First-principles data

## NaNb5Se8 (C2/m)
DFT (r2SCAN) results
current spin polarisation (positive for majority spin): 0.00 %
lowest Drude plasma frequency in any crystal direction: 0.66 eV
max. eigenvalue of the ωp tensor: 2.56 eV
resistivity–mean free path product: 51.5 10⁻¹⁶ Ω m²
resistivity–mean free path product along the most favorable axis: 24.4 10⁻¹⁶ Ω m²
ρλ along the worst axis: 257.5 10⁻¹⁶ Ω m²

## MgTaN2 (R-3m)
DFT (r2SCAN) results
current spin polarisation (positive for majority spin): 0.00 %
lowest Drude plasma frequency in any crystal direction: 2.87 eV
max. eigenvalue of the ωp tensor: 6.63 eV
resistivity–mean free path product: 11.1 10⁻¹⁶ Ω m²
resistivity–mean free path product along the most favorable axis: 8.2 10⁻¹⁶ Ω m²
ρλ along the worst axis: 41.3 10⁻¹⁶ Ω m²